Computed values

Calculations on the gas-phase electron-impact dissociative ionization Li(allyl) + e⁻ → allyl⁺ + Li + 2e⁻ with PBE0-D3(BJ)//ωB97X-D3(BJ) (remark: not checked against measurements) yield a thermochemical threshold at 0 K of 10.20 eV.
Calculations on Ge on Ir's site at the coherent twin boundary on (111) in iridium in Fm-3m with RPBE on r2SCAN geometries (remark: not checked against measurements) yield a segregation energy at the site closest to the fault plane (negative = bound) of -0.106 eV.
With r2SCAN+rVV10, we obtain for the reaction O-H* + (O)2Hf(NMe2)2* → (O)3Hf(NMe2)* + HNMe2 (later ligand exchange; following O-H* + Hf(NMe2)4 → O-Hf(NMe2)3* + HNMe2 and then O-H* + O-Hf(NMe2)3* → (O)2Hf(NMe2)2* + HNMe2; the grafted Hf is bonded to four O of the surface) on hydroxylated m-HfO2(-111), OH_t = 2.3 nm⁻² and OH_br = 2.3 nm⁻² (t = terminal, br = bridging) (1.31 nm² slab cell) a transition-state interatomic distance of the H–N bond made in the reaction of 1.36 angstrom, a transition-state interatomic distance of the Hf–O bond made in the reaction of 2.25 angstrom, a transition-state interatomic distance of the O–H bond broken in the reaction of 1.18 angstrom, a transition-state interatomic distance of the Hf–N bond broken in the reaction of 2.17 angstrom and a lower bound on the TS imaginary frequency of 1032 cm-1.
With LAK with a full core hole on r2SCAN geometries, we obtain for an O atom (neighbours Ga at 1.85 Å (which has 4 O), Ga at 1.86 Å (4 O), Zn at 2.00 Å (4 O); 2.83 Å from the defect) at an O vacancy (charge +2; the missing O was bonded to 1 In and 2 Ga; nearest metals In at 2.1 Å, Ga at 2.6 Å, Ga at 2.7 Å, Ga at 2.8 Å and Zn at 3.0 Å) in amorphous InGaZnO4 (1 eV broadening, energy scale calibrated to ZnO's measured peak) (remark: such values missed their lab check; a learned potential made the glass; includes a lasting rearrangement of the glass) a leading-edge position of the O K-edge XAS at σ_abs = 0.25 Mb of 532.43 eV, a centre of gravity of the oxygen K-edge X-ray absorption spectrum over 528–548 eV of 538.53 eV, an energy position of peak 1 of 3 in the O K-edge X-ray absorption near-edge structure of 534.5 eV, an E_peak (O K-edge XAS, 2nd of 3 peaks) of 540.5 eV and an O K-edge XANES peak position (peak 3 of 3) of 545.2 eV.
Calculations on a gain peak (mostly the rock of CH3 bonded to N) in the infrared difference spectrum (after less before, reacting groups only, field normal to the surface, 20 cm-1 line width) of the step Hf(NEtMe)4 → Hf(NEtMe)3* + NEtMe* on bare Si(100), with buckled dimers (p(2×2)) (1.2 nm² cell) with r2SCAN+rVV10 (remark: the product may have lower forms) yield a harm. freq. of 1233 cm-1.
Calculations on gaseous Mo(NtBu) (name: (tert-butylimido)molybdenum) with CCSD(T)//ωB97X-D3(BJ) (remark: not checked against measurements; a ground state's spin is unsure; spin-contaminated) yield an ionisation energy (vertical) of 6.06 eV, an adiabatic ionization energy of 6.04 eV, a vertical electron affinity of 0.36 eV and an EA (adiabatic) of 0.77 eV.
Calculations on the reaction 1/2 N2(g) → N(surface) on initially unpassivated RuAl(110) with nitrogen adsorbed to an areal density of 12.0 atoms/nm² (lateral cell area of 1.00 nm²) with rev-vdW-DF2//r2SCAN+rVV10 (remark: r2SCAN+rVV10 missed its lab check; a rebuilt layer, which a real surface needn't reach; r2SCAN+rVV10's magnetism here may be an artefact) yield an average reaction energy from zero to this coverage of -0.49 eV and an incremental reaction energy, averaged from 8.0 per nm² up to this coverage of -0.72 eV.
With LAK + Boltzmann transport with a constant relaxation time, we obtain for SrGaSn in P63/mmc (r2SCAN-optimized geometry) (remark: the same calculation in r2SCAN missed its lab check on Hall coefficients for a constant mean free path; so anisotropic that a polycrystal's value can lie far from the mean) an ordinary R_H at 295 K (H ∥ a, low-field limit, negative if electron-like) of -4.80 ×10⁻¹⁰ m³/C, a low-field ordinary Hall coefficient R_H at 295 K for B ∥ c of 13.9 ×10⁻¹⁰ m³/C and an ordinary R_H at 295 K (low-field limit, directional average, negative if electron-like) of 1.43 ×10⁻¹⁰ m³/C.
With LDA, we obtain for Y-doped monoclinic HfO2 (P21/c) with Y on 12.5% of cation sites and charge-compensating vacancies on 3.12% of O sites (Hf28Y4O62 SQS supercell, one configuration, matched to the polar phase's (001) plane at 0% biaxial strain, own lowest-energy orientation) (remark: not checked against measurements) a mean static dielectric constant at fixed strain of 17.0, a static κ normal to the film at fixed strain, long axis out-of-plane, 2-fold axis in-plane of 14.9, a direction-averaged optical permittivity of 4.86, a smallest principal component of the clamped static dielectric tensor of 14.7, an ε_2^S (static, ε_1^S ≤ ε_2^S ≤ ε_3^S, principal values) of 17.8 and a largest principal static relative permittivity ε^S of 18.6.
With r²SCAN, we obtain for S trapped at a vacancy of Ti in titanium nitride in Fm-3m (S coordinated by 2 N) a shortest sulfur-nitrogen distance of 1.68 angstrom and a distance from S to the nearest ideal Ti lattice site (vacant) of 0.95 angstrom.
Calculations on the reaction SiH3CH3(g) → SiH2CH3* + H* (dissociative adsorption) at the two atoms of one dimer (bare Ge and bare Ge) on adsorbate-free Si0.5Ge0.5(001)-(2×1) with its in-plane lattice constrained to that of Si (−2.0%) (2.36 nm² slab cell) with RPBE//r2SCAN+rVV10 (remark: not checked against measurements; one random arrangement of the alloy) yield a reactant adsorption energy (negative if bound) of 0.17 eV and a product energy referenced to the separated reactants of -0.77 eV.
Calculations on P on Si's site in beta-Si3N4 in P63/m (charge -1, P relaxed off the site, like an interstitial beside a vacancy, no free-carrier scattering, 1e20 defects/cm³, averaged over directions) with r2SCAN + T-matrix and Boltzmann transport (remark: this method missed its lab check on dopants that give free carriers; the defect's scattering is probably a little low; this method makes the pure crystal's conductivity far too high; a defect's relative effect may be much too large) yield a κ_L reduction at 300 K of 44 %.
Calculations on a substitutional Ta impurity at the Cu site in cuprous oxide in Pn-3m with r2SCAN with HSE06 band edges (remark: spin-orbit coupling matters here, and is left out; less sure for a partly filled d or f shell; a charge may not be stable) yield a (−1/−2) charge transition level above the VBM of 1.98 eV and a (−1/−2) charge transition level below the CBM of 0.05 eV.
Calculations on CaHgSn in P63mc (r2SCAN-optimized geometry) with LAK yield a ballistic conductance per unit area across the (0001) plane of 0.0454 ×10¹⁵ S/m², a ballistic conductance per unit area across the (10-10) plane of 0.0787 ×10¹⁵ S/m², a ballistic conductance per unit area across the (11-20) plane of 0.0798 ×10¹⁵ S/m² and a ballistic conductance per unit area across the (10-11) plane of 0.0733 ×10¹⁵ S/m².
Calculations on a C atom (in C8H10O2Ru; bonded to 3 C and Ru; one of 2 alike) of the adsorbed product of the step Ru(dmbd)(CO)3 → Ru(dmbd)(CO)2* + CO* (dmbd = 2,3-dimethylbutadiene) on pristine tungsten (110) substrate (at a coverage of 0.88/nm²) with r2SCAN ΔSCF on r2SCAN+rVV10 geometries (remark: not checked against measurements; the product may have lower forms; a charge-transfer final state, so the main line may lie higher) yield a core-level C 1s binding-energy shift (relative to C bonded to 3 C and Ru in gaseous Ru(dmbd)(CO)3, after adding the adsorbate-free surface's work function) of -1.74 eV and a final-state (screening) part of the C 1s shift (relative to C bonded to 3 C and Ru in gaseous Ru(dmbd)(CO)3, after adding the adsorbate-free surface's work function) of -2.14 eV.
Calculations on (Zn, V) co-doped layered hexagonal AlN with 16.7% Zn and 8.33% V on the cation sites, layers held flat (fully relaxed Al36Zn8V4N48 supercell, one special quasi-random structure) with r²SCAN (remark: not checked against measurements; a structure wasn't relaxed in its final electronic state; a structure has almost no gap, so the k-mesh may be too coarse) yield an energy referenced to the wurtzite polymorph of 233.7 meV per formula unit.
With r2SCAN + SOC + Boltzmann transport with a constant mean free path, we obtain for Rh3InPbS2 in R-3m (r2SCAN structure) (remark: the same calculation in r2SCAN missed its lab check; so anisotropic that a polycrystal's value can lie far from the mean) a Hall carrier concentration n_H at 295 K (from the magnitude of the mean R_H) of 2.09 ×10²² cm⁻³ and a Hall mobility per nm of mean free path at 295 K of 0.567 cm²/(V s).
With r2SCAN+rVV10//rev-vdW-DF2, we obtain for an adlayer of Cp on Al-terminated θ-CuAl2(001) (simulation cell of 1.83 nm² in the surface plane) (remark: not checked against measurements; lies above a mixture of thinner and denser layers in rev-vdW-DF2) an average formation energy per adsorbate with respect to CH4 and H2 gases, 3.3 adsorbates/nm² of 6.01 eV.
Calculations on an anatase TiO2 supercell of 8 formula units with 2 Ti replaced by Mg and 2 O vacancies (lowest-energy config. found, stress = 0, SG P21, ideal anatase axes, a ≤ b, single domain, const. strain, T = 0 K) with PBEsol (remark: the same calculation in r2SCAN+rVV10 missed its lab check; the anatase cell is probably only metastable; the anatase cell is partly reconstructed) yield an average total (electronic + ionic) dielectric constant of 19.6, a static ε_r (E ∥ a) of 16.4, a static permittivity ε_b of 19.1 and a zero-frequency relative permittivity for E ∥ c of 23.3.
Calculations on the reaction Si-OH + HF → Si-F + H2O of one molecule with one Si-OH bond in amorphous SiO2 network averaging 1/6 OH group per Si atom (model stoichiometry Si36O75H6) (at one 1.62 Å bond selected for a low transition-state energy, attacked Si coordinated by 4 O, leaving O by 1 H and 1 Si, Si–O–H angle 122°) with PBE0-D3(BJ) on r2SCAN+rVV10 geometries (remark: the glass is a bond-switching model) yield a computed E_g(Γ) before the molecule arrives of 8.28 eV, a computed HOMO–LUMO gap of the reactant-complex cell at Γ of 8.27 eV and a computed Γ-point electronic gap of the cell in the reaction's final state of 8.30 eV.
Calculations on an O atom (bonded to 1 In, 1 Ga and 2 Zn at 1.87 to 2.15 Å) in amorphous multicomponent oxide with In, Ga and Zn cations in a mole ratio of 2:1:2 (undefected host, quenched structure no. 4) with r²SCAN (remark: such values missed their lab check; a learned potential made the glass) yield a ¹⁷O quadrupole coupling constant (C_Q) of -1.54 MHz and a η_Q of 0.55.
Calculations on a Si atom (in C4H12NOSi; bonded to H, O and N, and to O of the surface) of the adsorbed product of the step O-SiH2(NEt2)* + N2O → O-SiH(NEt2)(OH)* + N2 (earlier: SiH2(NEt2)2 binds at O-H and loses NEt2 as HNEt2) on low-cristobalite SiO2 (101) facet terminated by single silanols at 4.9/nm² (at a coverage of 0.61/nm²) with r2SCAN ΔSCF on r2SCAN+rVV10 geometries (remark: its lab check passed, but had no case like this; the product may have lower forms) yield a Si 2p3/2 core ionization energy (relative to the vacuum level of the surface with no adsorbate, calibrated using one experimental peak) of 107.56 eV, a binding energy offset of the silicon 2p3/2 photoemission peak from the substrate's own peak of -1.08 eV, an initial-state term of ΔE_B(Si 2p3/2) relative to the substrate line of -0.99 eV and a final-state contribution to the Si 2p3/2 core-level shift relative to the substrate peak of -0.09 eV.
Calculations on the etch step *AlF3 + HF(g) → *AlF3-F + H (on 1 O) (HF splitting its H-F bond) on fluorinated α-Al2O3(0001), with 15.3 bridging F per nm² (periodic slab with a lateral area of 1.37 nm²) with r2SCAN+rVV10 (remark: not checked against measurements; a lower path may exist; a surface atom is also pulled from its site; the reacting atom has left the lattice) yield a ΔE‡_rev of 3.34 eV.
With r2SCAN with HSE06 band edges, we obtain for a substitutional S impurity at the N site in YAl3N4 in Cm (alloy with ordered site occupancy, 2a crystallographic site with 4 adjacent aluminum atoms, 2.02 Å away on average) (remark: this method missed its lab check) a highest stable defect charge state of 1 e and a lowest charge state that is stable of 0.00 e.